DFT results

At the r2SCAN with semicore states level, an O atom (bonded to 3 Ga and 1 Zn at 1.82 to 2.25 Å) in amorphous Ga-Zn mixed oxide with a molar Ga-to-Zn ratio of 2:1 (defect-free, quenched sample 2) (remark: such values missed their lab check; a learned potential made the glass) shows a ¹⁷O quadrupolar coupling constant C_Q of -3.52 MHz. At the DFT-r2SCAN level, an O atom (neighbours Zn at 1.99 Å (which has 4 O), Zn at 2.03 Å (4 O), Zn at 2.06 Å (3 O), Zn at 2.15 Å (4 O), Zn at 2.41 Å (4 O); 3.36 Å from the defect) at an O vacancy holding one H (charge +1; as H on metal; the missing O was bonded to 4 Zn; nearest metals Zn at 2.0 Å, Zn at 2.1 Å, Zn at 2.2 Å, Zn at 2.6 Å and Zn at 3.6 Å) in amorphous In-Zn mixed oxide with a molar In-to-Zn ratio of 1:5 (remark: such values missed their lab check; a learned potential made the glass; includes a lasting rearrangement of the glass) shows a ¹⁷O quadrupolar coupling constant C_Q of 2.25 MHz and a quadrupolar asymmetry of 0.69. According to LAK on r2SCAN geometries, an O atom (bonded to 1 In, 1 Ga and 1 Zn; 3.10 Å from the defect) at an O vacancy holding one H (charge -1; as H on metal; the missing O was bonded to 2 In and 1 Zn; nearest metals In at 1.8 Å, In at 1.8 Å, Zn at 2.0 Å, Ga at 3.0 Å and Ga at 3.4 Å) in a-InGaZnO₄ obtained at a quenching rate of 3 K ps⁻¹ (remark: such values missed their lab check; a learned potential made the glass; metals trap two of the electrons, and in HSE06 such forms are almost never as stable as charge +1) has a ¹⁷O quadrupolar coupling constant C_Q of 3.80 MHz. According to LAK on r2SCAN geometries, an O atom (bonded to 1 In and 2 Ga; 3.56 Å from the defect) at interstitial H (charge -1; as a hydroxyl; nearest metals In at 2.4 Å, In at 2.7 Å, In at 2.7 Å, In at 2.8 Å and In at 3.0 Å) in amorphous In-Ga mixed oxide with a molar In-to-Ga ratio of 1:2 (remark: such values missed their lab check; a learned potential made the glass; it may ionize in a larger cell; metals trap two of the electrons, and in HSE06 such forms are almost never as stable as charge +1; includes a lasting rearrangement of the glass) has a ¹⁷O quadrupolar coupling constant C_Q of 5.04 MHz. According to DFT-r2SCAN, an O atom (bonded to 1 In, 2 Ga and 1 Zn; to 1 In and 2 Ga without the defect; 3.53 Å from the defect) at an O vacancy (charge 0; the missing O was bonded to 2 In and 1 Zn; nearest metals In at 1.6 Å, In at 2.3 Å, Ga at 2.8 Å, Zn at 2.9 Å and Ga at 3.4 Å) in amorphous multicomponent oxide with In, Ga and Zn cations in a mole ratio of 3:2:1 (remark: such values missed their lab check; a learned potential made the glass) has a ¹⁷O quadrupolar coupling constant C_Q of -2.00 MHz and a quadrupolar asymmetry of 0.87. According to HSE06 on r2SCAN geometries, an O atom (bonded to 3 In and 1 Zn; to 2 In and 1 Zn without the defect; 3.79 Å from the defect) at interstitial H (charge -1; as a hydroxyl; nearest metals Ga at 2.5 Å, In at 2.8 Å, Zn at 2.8 Å, Zn at 3.2 Å and Ga at 3.3 Å) in amorphous multicomponent oxide with In, Ga and Zn cations in a mole ratio of 3:1:2 (remark: such values missed their lab check; a learned potential made the glass; it may ionize in a larger cell; metals trap two of the electrons, and in HSE06 such forms are almost never as stable as charge +1) has a ¹⁷O quadrupolar coupling constant C_Q of 2.91 MHz. According to HSE06 on r2SCAN geometries, an O atom (bonded to 4 In; 2.99 Å from the defect) at an O vacancy holding one H (charge -1; as H on metal; the missing O was bonded to 3 In; nearest metals In at 2.1 Å, In at 2.2 Å, In at 2.4 Å, Ga at 2.9 Å and In at 3.5 Å) in amorphous multicomponent oxide with In, Ga and Zn cations in a mole ratio of 10:1:1 (remark: such values missed their lab check; a learned potential made the glass; it may ionize in a larger cell; metals trap two of the electrons, and in HSE06 such forms are almost never as stable as charge +1; includes a lasting rearrangement of the glass) has a ¹⁷O quadrupolar coupling constant C_Q of 1.25 MHz. According to r2SCAN with semicore states, an O atom (bonded to 1 In and 3 Zn at 1.97 to 2.21 Å) in amorphous multicomponent oxide with In, Ga and Zn cations in a mole ratio of 1:1:4 (defect-free, quenched sample 2) (remark: such values missed their lab check; a learned potential made the glass) has a ¹⁷O quadrupolar coupling constant C_Q of -2.37 MHz. According to DFT-r2SCAN, an O atom (bonded to 3 In and 1 Zn; 2.85 Å from the defect) at an O vacancy holding one H (charge +1; as H on metal; the missing O was bonded to 3 In; nearest metals In at 1.8 Å, In at 2.1 Å, In at 3.5 Å, In at 3.6 Å and In at 3.6 Å) in amorphous In-Zn mixed oxide with a molar In-to-Zn ratio of 2:1 (remark: such values missed their lab check; a learned potential made the glass; includes a lasting rearrangement of the glass) has a ¹⁷O quadrupolar coupling constant C_Q of -2.74 MHz and a quadrupolar asymmetry of 0.25. At the DFT-r2SCAN level, an O atom (bonded to 1 Ga and 3 Zn; 3.64 Å from the defect) at an O vacancy (charge 0; the missing O was bonded to 1 In, 1 Ga and 1 Zn; nearest metals Zn at 1.5 Å, Ga at 1.7 Å, In at 2.1 Å, Ga at 2.9 Å and Zn at 3.5 Å) in amorphous In-Ga-Zn oxide (In:Ga:Zn = 2:1:1) (remark: such values missed their lab check; a learned potential made the glass) shows a ¹⁷O quadrupolar coupling constant C_Q of 3.83 MHz and a quadrupolar asymmetry of 0.20. According to DFT-r2SCAN, an O atom (bonded to 1 In, 1 Ga and 2 Zn; 3.08 Å from the defect) at an O vacancy (charge +2; the missing O was bonded to 3 In and 1 Ga; nearest metals Ga at 2.1 Å, In at 2.5 Å, In at 2.5 Å, In at 2.7 Å and In at 3.3 Å) in amorphous multicomponent oxide with In, Ga and Zn cations in a mole ratio of 3:1:1 (remark: such values missed their lab check; a learned potential made the glass; the sign means little, as η is near 1) has a ¹⁷O quadrupolar coupling constant C_Q of -2.05 MHz and a quadrupolar asymmetry of 0.95. At the LAK on r2SCAN geometries level, an O atom (bonded to 3 In and 1 Ga; to 2 In and 1 Ga without the defect; 2.70 Å from the defect) at an O vacancy (charge +2; the missing O was bonded to 3 In and 1 Ga; nearest metals In at 2.3 Å, In at 2.3 Å, Ga at 2.5 Å, In at 2.6 Å and In at 3.4 Å) in amorphous multicomponent oxide with In, Ga and Zn cations in a mole ratio of 5:1:3 (remark: such values missed their lab check; a learned potential made the glass) shows a ¹⁷O quadrupolar coupling constant C_Q of 3.03 MHz. At the HSE06 on r2SCAN geometries level, an O atom (bonded to 3 In; 2.93 Å from the defect) at interstitial H (charge +1; as a hydroxyl; nearest metals In at 2.5 Å, In at 2.5 Å, In at 2.7 Å, In at 2.8 Å and In at 2.9 Å) in amorphous In2O3 (remark: such values missed their lab check; a learned potential made the glass) shows a ¹⁷O quadrupolar coupling constant C_Q of 5.27 MHz. According to LAK on r2SCAN geometries, an O atom (bonded to 2 In and 2 Zn at 2.00 to 2.27 Å) in amorphous multicomponent oxide with In, Ga and Zn cations in a mole ratio of 1:3:6 (defect-free, quenched sample 2) (remark: such values missed their lab check; a learned potential made the glass; the sign means little, as η is near 1) has a ¹⁷O quadrupolar coupling constant C_Q of 1.86 MHz. According to HSE06 on r2SCAN geometries, an O atom (bonded to 3 Ga at 1.87 to 1.98 Å) in amorphous multicomponent oxide with In, Ga and Zn cations in a mole ratio of 2:2:1 (defect-free, quenched sample 2) (remark: such values missed their lab check; a learned potential made the glass) has a ¹⁷O quadrupolar coupling constant C_Q of 6.33 MHz. At the LAK on r2SCAN geometries level, an O atom (of a hydroxyl; neighbours Ga at 1.87 Å (which has 4 O), Zn at 1.96 Å (4 O); H at 0.999 Å; 1.0 Å from the defect) at interstitial H (charge -1; as a hydroxyl; nearest metals Ga at 2.4 Å, Zn at 2.6 Å, Zn at 2.8 Å, In at 2.9 Å and Ga at 3.0 Å) in amorphous multicomponent oxide with In, Ga and Zn cations in a mole ratio of 4:2:3 (remark: such values missed their lab check; a learned potential made the glass; metals trap two of the electrons, and in HSE06 such forms are almost never as stable as charge +1) shows a ¹⁷O quadrupolar coupling constant C_Q of 5.13 MHz and a quadrupolar asymmetry of 0.81.